DFT results

Calculations on K3Cu3Sb2 (R-3m) with HSE06 yield a magnetic moment per atom of 0.00 μB per atom.